r2SCAN+rVV10 run on bare, unpassivated (001) surface of the C54 polymorph of TiSi2, surface Ti atom (bonded to 8 Si, and to O of the adsorbate; level with the adsorbate-free surface's top heavy atom) beside intact adsorbed EtOH, coverage 0.64 per nm² (remark: the thin slab distorts; the surface is metastable, as it has a lower form) finished: distance from Ti to its nearest bonded Si neighbour = 2.58 Å, maximum bond distance r_max(Ti–Si) = 2.89 Å, interatomic distance of the Ti-O bond (substrate to adsorbate) = 2.14 Å